First-principles data

According to DFT-HSE06, orthorhombic AsBa2PZn in Ima2, #46 has a maximum zone-centre vibrational frequency of the computational cell of 244.8 1/cm and an energy of mixing ΔE_mix (reference states: Ba2ZnAs2 and Ba2ZnP2, both in space group Ibam) of 3.239 meV atom⁻¹. At the DFT-PBEsol level, cubic HfNb2O7 in Pa-3, #205 (remark: without LO-TO splitting) shows a top zone-centre optical mode of 984 1/cm.